Q: What does r2SCANh give for As2Cd6Cu12S12Si5Te11 (P1)?
A: The ΔHf is -0.4 eV per atom.

Q: What does r²SCAN give for Ca9Mo2O9 (I4/mmm)?
A: The calculated direct band gap is 0.60 eV.

Task: estimate the r²SCAN result for Ti8AlSi3 (P422).
Answer: shear modulus G 94 GPa and E-modulus 230 GPa

Q: What does r²SCAN give for the (01-1) surface of La8Ta6WSiO32 (P1)?
A: The surface energy per unit area is 0.9 J m-2.

Q: What does DD-r2SCANH give for beta-sulfur(VI) oxide?
A: The calculated energy gap is 10.6 eV.

Task: estimate the r²SCAN result for the (101) surface of tetragonal tungsten silicide (I4/mmm).
Answer: WF 5.1 eV
Experimentally, WSi2 (I4/mmm) has a work function of 4.7 eV (approximate mid-value of reported values).

Task: estimate the r²SCAN result for the (10-10) surface of AuMnS2 (P63/mmc).
Answer: WF 5.5 eV

Q: What does r2SCAN+rVV10 give for AgCd6Hg4InSe6Te6 (P1) (non-spin-polarized)?
A: The calculated energy gap is 0.1 eV.

Q: What does r²SCAN give for Hf3ZrN4 (Pm-3m)?
A: The average volume per atom is 12 Å3/atom.

Q: What does r²SCAN give for a neutral Ir vacancy defect (Vac_Ir) in IrPaSn (F-43m) (Ir-rich)?
A: The formation energy E_f is 2.5 eV.

Task: estimate the r²SCAN result for BaCd2Pd (Cmcm).
Answer: ΔHf -0.5 eV per atom

Q: What does RPBE give for the (10-12) surface of Ag2PbTe3 (P-3m1)?
A: The energy of oxygen adsorption with the revised Perdew–Burke–Ernzerhof (RPBE) functional is 1.45 eV.

Q: What does HSE give for Os2Te3Se (P21)?
A: The calculated energy gap is 0.5 eV.

Task: estimate the HSE result for BiO4Sc (I41md).
Answer: calculated energy gap 1.4 eV

Task: estimate the HSE06 with spin-orbit coupling where it matters, at 300 K result for BeCdTe2 (I-42d).
Answer: HSE06 hole DOS mass 0.57 m_0

Task: estimate the r2SCAN+rVV10 result for Ba2F2S3Si (Pnma).
Answer: ρ_calc 4.09 g cm⁻³, energy above the convex hull of competing phases 17 meV/atom and cohesive energy of the solid 5.14 eV per atom

Task: estimate the HSE result for Br7PbRb8 (P-43m).
Answer: calculated energy gap 2.0 eV

Task: estimate the HSE result for andalusite (Al2O5Si).
Answer: magnetic moment 0.0 Bohr magnetons per atom

Q: What does r2SCAN+rVV10 give for pyrochlore O7Pt2Tm2?
A: The ρ_calc is 10.95 g cm⁻³ and the energy above the convex hull of competing phases is -143 meV/atom.

Q: What does r²SCAN give for HfV2O7 (R-3m)?
A: The ρ_calc is 3.33 g cm⁻³, the energy above the convex hull of competing phases is -39 meV/atom and the cohesive energy of the solid is 6.47 eV per atom.

Task: estimate the r2SCAN+U result for Ga2Ge3La10Mg5O29 (P1).
Answer: average volume per atom 12 Å3/atom

Q: What does HSE give for CaHgMo2O8 (I-4)?
A: The calculated energy gap is 3.3 eV.

Q: What does HSE give for AcLiMo6S2Se6 (P1)?
A: The calculated direct band gap is 1.62 eV.

Task: estimate the the study of a defect (r2SCAN, against HSE06's band edges) result for a S vacancy defect (Vac_S) in Al6Mg4O12S (I-43m).
Answer: defect formation energy at mid-gap under the most favorable growth conditions 1.48 eV

Q: What does B3LYP give for AlBi5O21Si5Ti (P1) (non-spin-polarized)?
A: The ΔHf is -2.4 eV per atom.

Q: What does r²SCAN give for the (110) surface of LaNiSi2 (Cmcm) (no spin)?
A: The surface energy per unit area is 1.4 J m-2.

Task: estimate the r²SCAN result for C2Hf3Hg (P63/mmc).
Answer: K0 165 GPa

Task: estimate the r²SCAN result for the (0001) surface of Ba4Zn4Ge19 (R3c) (remark: may be polar).
Answer: surface energy per unit area 0.8 J m-2

Q: What does r2SCAN+rVV10 give for Bi18GdSb5Se36 (Pm)?
A: The shear modulus G is 11 GPa and the E-modulus is 30 GPa.

Task: estimate the r2SCAN+rVV10 result for the (001) surface of matlockite-type bismuth(III) oxyiodide.
Answer: surface energy per unit area 0.1 J m-2

Q: What does r²SCAN give for CdNi26Pt49Rh2 (P3)?
A: The ΔHf is -0.1 eV per atom.

Q: What does r²SCAN give for Mg2N5Zr3 (P63/mmc)?
A: The average volume per atom is 12 Å3/atom.